DFT results

RPBE//rev-vdW-DF2 predicts that Al(CH3)3* + MoCl5* → Al(CH3)3Cl* + MoCl4* on Mo(110) (remark: this method puts whole depositions too far uphill; a pose with a barely broken bond is lower) has a reaction energy (each species adsorbed separately) of -0.64 eV. rev-vdW-DF2 gives the reaction CN* → C* + N* on Ni/Si-terminated NiSi(010) (axes b < a < c) (remark: not checked against measurements) a reaction energy (each species adsorbed separately) of -0.47 eV. optB88-vdW//rev-vdW-DF2 predicts that the elementary step Nb(CH3)Cl2* + * → Nb(CH3)Cl* + Cl* on NbSi2(10-12) with Si termination (remark: this method puts whole depositions too far uphill; the surface itself rearranges) has a reaction energy (each species adsorbed separately) of 0.04 eV. rev-vdW-DF2 gives the elementary step HCN* + * → CH* + N* on Mo5Si3(110) with Si termination (remark: not checked against measurements) a reaction energy (each species adsorbed separately) of -0.75 eV. r2SCAN+rVV10//rev-vdW-DF2 predicts that the reaction AlH3F* → AlH3* + F* on Al-terminated γ-TiAl(110) (remark: this method puts whole depositions too far uphill; a bond is so stretched that an adsorbate may be little more than its pieces; the slab's lower magnetic state isn't used) has a reaction energy (each species adsorbed separately) of 0.82 eV. rev-vdW-DF2 gives the reaction NH3* + O* → NH2* + OH* on N-terminated ε-TaN(10-11) (remark: not checked against measurements) a reaction energy (each species adsorbed separately) of -0.12 eV. optB88-vdW//rev-vdW-DF2 gives *CH3CH(CH3)NC(CH3)NC(CH3)CH3 → *CH3CH(CH3)NC(CH3)NC(CH2)CH3 + *H on the Co/Si-terminated CoSi(100) facet (remark: not checked against measurements) a reaction energy (each species adsorbed separately) of -0.28 eV. rev-vdW-DF2 predicts that the CH3C(CH)N* + O* → CH3C(C)N* + OH* step on the (0001) surface of Co (remark: not checked against measurements) has a reaction energy (each species adsorbed separately) of 0.36 eV. r2SCAN+rVV10//rev-vdW-DF2 gives H atom transfer from adsorbed W(OH) to the Si-terminated (112) surface of tetragonal WSi2, leaving WO* (remark: this method puts whole depositions too far uphill) a reaction energy (each species adsorbed separately) of -0.42 eV. RPBE//rev-vdW-DF2 predicts that the splitting of surface-bound AlH2(N(CH3)3) into surface-bound AlH2 and N(CH3)3 fragments on the Al-terminated (100) face of RuAl (remark: this method puts whole depositions too far uphill) has a reaction energy (each species adsorbed separately) of -0.14 eV. HSE06-D3(BJ)//r2SCAN+rVV10 predicts that the reaction O-H* + O-AlCl2* → (O)2AlCl* + HCl (later ligand exchange; following O-H* + AlCl3 → O-AlCl2* + HCl; the grafted Al is bonded to one O and one OH of the surface) on amorphous SiO2 with a surface OH concentration of 4.1 per nm² (1.45 nm² supercell) (remark: not checked against measurements; one patch of a glass that a learned potential made; other bonds change too) has a reaction energy (to the separated products) of 1.88 eV, a reaction energy (to the adsorbed products, before desorption) of 0.99 eV and a desorption energy of the gaseous product of 0.89 eV. rev-vdW-DF2 predicts that the reaction BHOC(CH3)(CHC(CH3)(O))* → acac* + BH* on Rh(111) (acac: acetylacetonate) (remark: not checked against measurements) has a reaction energy (each species adsorbed separately) of 0.63 eV. optB88-vdW//r2SCAN+rVV10 predicts that the reaction HfCp(NMe2)3 → HfCp(NMe2)3* (between the inhibitors; HfCp(NMe2)3 = (cyclopentadienyl)tris(dimethylamido)hafnium) at a full inhibitor layer of 1,3-dimethylimidazol-2-ylidene (bound by IMe + H* → C5H9N2*; 0.8 per nm²) on OH-terminated amorphous HfO2 (6.7 OH nm⁻²) (surface cell area 1.19 nm²) (remark: not checked against measurements; one patch of a glass that a learned potential made) has a reaction energy (from the separated reactants to the adsorbed products) of -1.89 eV. rev-vdW-DF2 gives the reaction Ru(chd)(CO)3* → Ru(cyclo[CH2CHCHCHCHCH])(CO)3* + H* on Ru(10-11) (chd: 1,3-cyclohexadiene) (remark: this method puts whole depositions too far uphill) a reaction energy (each species adsorbed separately) of -0.51 eV. r2SCAN+rVV10 gives the reaction [C6H6N]* + Hf(NO3)4 → NO3* + [C6H6N]Hf(NO3)3 at a full inhibitor layer of aniline (bound by aniline → C6H6N* + ½ H2; 5.4 per nm²), less one molecule per cell, on pristine Cu(111) (surface cell area 1.48 nm²) (remark: not checked against measurements; a surface atom is drawn up, over an unknown barrier) a reaction energy (from the separated reactants to the adsorbed products) of 0.41 eV and a reaction energy (from the separated reactants to the separated products) of 1.45 eV. RPBE//rev-vdW-DF2 gives the dissociation of Mo(HCl)(NH)Cl2* into Mo(NH)Cl2* and HCl* on Mo/N-terminated β-Mo2N(001) (remark: this method puts whole depositions too far uphill) a reaction energy (each species adsorbed separately) of -0.12 eV.